Calculated properties

hydroxylated α-cristobalite SiO$_2$(101) (4.9 OH/nm², single silanols), etch step (*NH)Si(CH3)3 + HCl(g) → *NH2 + SiCl(CH3)3(g) (HCl breaking the last Si-N back bond), simulation cell of 1.63 nm² by HSE06-D3(BJ)//r2SCAN+rVV10 (remark: r2SCAN+rVV10 missed its lab check on barriers; a higher saddle may lie on the way; the saddle covers only a later part of the step; the saddle covers only part of the step) -> reverse barrier (from the adsorbed products) 0.96 eV
vacant O site near the boundary between non-crystalline HfO$_2$ and non-crystalline InGaZn$_4$O$_7$, 0.2 Å into the amorphous HfO2 from interface 1, total charge +2, reaction: H in the O vacancy + H on a nearby anion → the vacancy + H2 by HSE06 hybrid DFT (remark: one path at one site in one model; the vacancy has moved by the end; may include a change elsewhere in the stack; not checked against measurements) -> reverse barrier 1.20 eV, reaction energy (final less initial state) -0.19 eV
a regular Si-O bond near the interface of SiO2 on relaxed Si0.25Ge0.75(001), 0.4 Å into the Si0.25Ge0.75 from interface 1, total charge 0, reaction: Si-O + H2 → Si-H + H-O by RPBE (remark: one path at one site in one model; the products have a lower arrangement; not checked against measurements) -> reverse barrier 0.72 eV, reaction energy (final less initial state) 1.29 eV
O-vacancy defect near the interface of an amorphous HfO$_2$ film on amorphous SiO$_2$ (model #2), 2.6 Å into the amorphous HfO2 from interface 1, total charge 0, reaction: the O vacancy + H2 → 2 H on its cations by r2SCAN meta-GGA (remark: one path at one site in one model; the products have a lower arrangement; not checked against measurements) -> reverse barrier 2.45 eV, reaction energy (final less initial state) -1.83 eV
•Ga≡N3 defect near the SiO$_2$/GaN(1$\bar{1}$00) interface, 0.7 Å into the GaN from interface 2, total charge +1, reaction: Ga-H + H on an anion → bare Ga + H2 by r2SCAN meta-GGA (remark: one path at one site in one model; not checked against measurements) -> reverse barrier 0.28 eV
clean m-HfO$_2$($\bar{1}$11), etch step *OH + *OH → *O + H2O(g) (H2O forming from OH and a neighbouring OH; once the site has reacted with 2 HF), surface area of 1.31 nm² per cell by rev-vdW-DF2//r2SCAN+rVV10 (remark: not checked against measurements; a higher saddle may lie on the way; the initial surface may have a lower form; the reference surface relaxed to a lower form; the saddle covers only a later part of the step; the saddle covers only part of the step) -> reverse barrier (from the adsorbed products) 0.52 eV
otherwise clean Ge(001)-2×1 with in-plane strain ε∥ = −1.5%, reaction BH2* → BH* + H* (decomposition of an adsorbed fragment; the group's H moves to a surface Ge atom that is three or more bonds from its site, and its B atom bonds to a surface Ge atom that is two bonds from its site) at the two atoms of one dimer (Ge-BH2 and Ge-H), A = 2.48 nm² per surface cell by RPBE//r2SCAN+rVV10 (remark: r2SCAN+rVV10 missed its lab check on barriers; a state with two lone dangling bonds may have a lower, spin-polarized form; the surface rearranged as it relaxed) -> reverse barrier 1.07 eV
clean (110)-oriented GaAs surface, reaction Al (adatom) + Ga (top layer) → Al (top layer) + Ga (adatom) (an adatom's exchange into the top layer), A = 1.35 nm² per surface cell by RPBE//r2SCAN+rVV10 (remark: not checked against measurements) -> reverse barrier (largest rise from a minimum to a saddle) 1.46 eV
bare Cu(111), reaction Pt(MeCp)Me3 → Pt(MeCp)Me2* + Me* (dissociative adsorption), 0.88 nm² cell by rev-vdW-DF2//r2SCAN+rVV10 (remark: r2SCAN+rVV10 missed its lab check on barriers; a higher saddle may lie on the way; crowded by its periodic images; other bonds change too) -> reverse barrier 1.14 eV
NH$_2$/NH-terminated β-Si$_3$N$_4$(0001) (6.0 and 6.0 nm⁻², respectively), etch step (*N)SiF3 + HF(g) → *NH + SiF4(g) (HF breaking the last Si-N back bond; once the site has reacted with 2 HF; the site also has a dative bond), surface area of 1.50 nm² per cell by HSE06-D3(BJ)//r2SCAN+rVV10 (remark: r2SCAN+rVV10 missed its lab check on barriers; a higher saddle may lie on the way; other bonds change too; the by-product is still bonded; the reference surface relaxed to a lower form; the saddle covers only a later part of the step; the saddle covers only part of the step) -> reverse barrier (from the adsorbed products) 1.54 eV
clean AlN(000$\bar{1}$)-(2×2) with Al adatoms, reaction GaCl3(g) → GaCl2* + Cl* (dissociative adsorption; GaCl2 goes to the N rest atom and Cl to the Al adatom) at an adatom and the nearest rest atom (bare Al and bare N), A = 1.00 nm² per surface cell by rev-vdW-DF2//r2SCAN+rVV10 (remark: r2SCAN+rVV10 missed its lab check on barriers; other bonds change too) -> reverse barrier 0.03 eV
step-and-terrace 4H-SiC(0001) surface, H-covered, with a step height of one bilayer, reaction SiH4(g) + H* → SiH3* + H2(g) (exchange with a surface group; the molecule's Si atom gives one of its own H atoms to the leaving group, and takes the surface's) at a surface C atom at a step's edge, A = 2.62 nm² per surface cell by RPBE//r2SCAN+rVV10 (remark: not checked against measurements; a higher saddle may lie on the way; the saddle covers only a later part of the step; the saddle covers only part of the step) -> reverse barrier (from the adsorbed products) 2.55 eV
bare Cu$_2$O(111) slab, etch step *Cu + *OH + HBr(g) → *Cu-Br + H2O(g) (HBr turning OH into H2O; once the site has reacted with 1 HBr), simulation cell of 1.24 nm² by HSE06-D3(BJ)//r2SCAN+rVV10 (remark: not checked against measurements; a barrierless path may exist; a higher saddle may lie on the way; the saddle covers only a later part of the step; the saddle covers only part of the step; the surface is metastable, as it has a lower form) -> reverse barrier (from the adsorbed products) 1.19 eV
hydroxylated bixbyite In$_2$O$_3$(111) bearing 3.4 bridging OH groups per nm², reaction O-H* + SiCl4 → O-SiCl3* + HCl (first ligand exchange), in-plane supercell area of 1.78 nm² by r2SCAN+rVV10 (remark: this method missed its lab check on barriers; a barrierless path may exist; a higher saddle may lie on the way; the saddle covers only a later part of the step; the saddle covers only part of the step) -> reverse barrier (from the adsorbed products) 0.00 eV
bare GaAs(110) slab, etch step *GaBr + Br2(g) → *GaBr-Br + Br (on 1 As), where Br is shared with Ga (Br2 splitting its Br-Br bond; once the site has reacted with 1 Br2), simulation cell of 1.35 nm² by r2SCAN+rVV10 (remark: not checked against measurements; a barrierless path may exist; a higher saddle may lie on the way; a lower path may exist; the molecule first splits at other atoms; the saddle covers only a later part of the step; the saddle covers only part of the step) -> reverse barrier 0.24 eV
bare α-Al2O3(1-102), etch step *AlCl2 + HCl(g) → *AlCl2-Cl + H (on 1 Cl) (HCl splitting its H-Cl bond; once the site has reacted with 2 HCl), 1.22 nm² cell by r2SCAN+rVV10 (remark: not checked against measurements; a lower path may exist; other bonds change too; the product isn't quite the equation's) -> reverse barrier 0.38 eV